At the r²SCAN molecular dynamics level, a primary knock-on aluminum atom in aluminum antimonide AlSb (F-43m, no. 216) (bonded to 4 Sb, 144-atom cell at 0 K, kicked about 3° off [100], 53° from pointing at a bonded neighbour, on a line that passes 2.0 Å from the Sb atom 4.7 Å ahead, one trajectory after a recoil of 14.3 eV) shows a PKA displacement at t = 3.35 fs of 0.34 Å, a PKA displacement at t = 5.62 fs of 0.56 Å, a PKA displacement at t = 7.97 fs of 0.78 Å, a PKA displacement at t = 11.68 fs of 1.12 Å, a PKA displacement at t = 17.02 fs of 1.56 Å and a PKA displacement at t = 24.03 fs of 2.12 Å. According to r²SCAN molecular dynamics, a recoiling Hf atom in HfO2 (monoclinic baddeleyite structure, axes a < b < c, β = 99°, bonded to 7 O, 192-atom cell at 0 K, kicked along [0.39 -0.19 -1], 57° from pointing at a bonded neighbour, on a line that passes 1.2 Å from the O atom 3.5 Å ahead, one trajectory after a recoil of 42.8 eV) (remark: may be off, as a trajectory didn't conserve energy well) has a PKA displacement at t = 9.58 fs of 0.64 Å, a PKA displacement at t = 12.94 fs of 0.86 Å, a PKA displacement at t = 18.12 fs of 1.19 Å, a PKA displacement at t = 27.06 fs of 1.74 Å, a PKA displacement at t = 41.68 fs of 2.52 Å and a PKA displacement at t = 60.88 fs of 3.18 Å. At the r²SCAN molecular dynamics level, a recoiling P atom in InP (F-43m) (bonded to 4 In, 144-atom cell at 0 K, kicked along [0.75 0.4 1], 54° from pointing at a bonded neighbour, on a line that passes 1.4 Å from the P atom 3.9 Å ahead, one trajectory after a recoil of 10.9 eV) (remark: may be off, as a trajectory didn't conserve energy well) shows a PKA displacement at t = 435.84 fs of 4.49 Å, a PKA displacement at t = 654.97 fs of 4.49 Å, a PKA displacement at t = 978.46 fs of 4.12 Å and a PKA displacement at t = 1465.35 fs of 3.86 Å. According to r²SCAN molecular dynamics, a primary knock-on molybdenum atom in molybdenum sulfide MoS$_2$ (2H polytype, bonded to 6 S, 150-atom cell at 0 K, at r2SCAN+rVV10's lattice, kicked about 3° off [0001], 48° from pointing at a bonded neighbour, on a line that passes 0.2 Å from the S atom 4.7 Å ahead, one trajectory after a recoil of 15.7 eV) has a PKA displacement at t = 70.31 fs of 2.17 Å, a PKA displacement at t = 101.7 fs of 2.73 Å, a PKA displacement at t = 152.68 fs of 2.82 Å, a PKA displacement at t = 226.99 fs of 2.27 Å and a PKA displacement at t = 343.77 fs of 2.30 Å. At the r²SCAN molecular dynamics level, a primary knock-on boron atom in BN (hexagonal BN structure, bonded to 3 N, 192-atom cell at 0 K, at r2SCAN+rVV10's lattice, kicked about 3° off [-1010], 3° from pointing at a bonded neighbour, on a line that passes 0.1 Å from the N atom 1.4 Å ahead, one trajectory after a recoil of 39.1 eV) shows a PKA displacement at t = 23.23 fs of 0.60 Å, a PKA displacement at t = 35.59 fs of 0.69 Å, a PKA displacement at t = 52.07 fs of 0.34 Å, a PKA displacement at t = 76.81 fs of 0.55 Å, a PKA displacement at t = 116.11 fs of 0.26 Å and a PKA displacement at t = 171.15 fs of 0.43 Å. At the r²SCAN molecular dynamics level, a recoiling N atom in Si2N2O (sinoite structure, axes c < b < a, bonded to 3 Si, 200-atom cell at 0 K, kicked about 3° off the line of one of its bonds, away from that neighbour, 60° from pointing at a bonded neighbour, 14° from the c axis, on a line that passes 1.1 Å from the N atom 2.5 Å ahead, one trajectory after a recoil of 15.7 eV) shows a PKA displacement at t = 2.29 fs of 0.33 Å, a PKA displacement at t = 3.83 fs of 0.54 Å, a PKA displacement at t = 5.42 fs of 0.74 Å, a PKA displacement at t = 8.02 fs of 1.03 Å, a PKA displacement at t = 12.06 fs of 1.40 Å and a PKA displacement at t = 17.18 fs of 1.72 Å. At the r²SCAN molecular dynamics level, a recoiling O atom in InGaZnO4 (layered, Ga/Zn-ordered structure, axes b < a < c, bonded to 1 Ga and 3 In, 182-atom cell at 0 K, kicked about 3° off [100], 62° from pointing at a bonded neighbour, on a line that passes 0.9 Å from the In atom 3.9 Å ahead, one trajectory after a recoil of 14.3 eV) (remark: may be off, as a trajectory didn't conserve energy well) shows a PKA displacement at t = 2.57 fs of 0.34 Å, a PKA displacement at t = 4.28 fs of 0.56 Å, a PKA displacement at t = 6.02 fs of 0.77 Å, a PKA displacement at t = 8.69 fs of 1.09 Å, a PKA displacement at t = 12.46 fs of 1.50 Å and a PKA displacement at t = 18.9 fs of 2.09 Å. According to r²SCAN molecular dynamics, a primary knock-on selenium atom in tungsten selenide WSe$_2$ (2H polytype, bonded to 3 W, 150-atom cell at 0 K, at r2SCAN+rVV10's lattice, kicked along [0.7 0.3 -1 0.48], 31° from pointing at a bonded neighbour, on a line that passes 0.9 Å from the Se atom 4.6 Å ahead, one trajectory after a recoil of 67.5 eV) has a PKA displacement at t = 6.21 fs of 0.78 Å, a PKA displacement at t = 8.09 fs of 1.01 Å, a PKA displacement at t = 12.27 fs of 1.45 Å, a PKA displacement at t = 18.28 fs of 1.97 Å, a PKA displacement at t = 28.27 fs of 2.82 Å and a PKA displacement at t = 41.34 fs of 3.67 Å.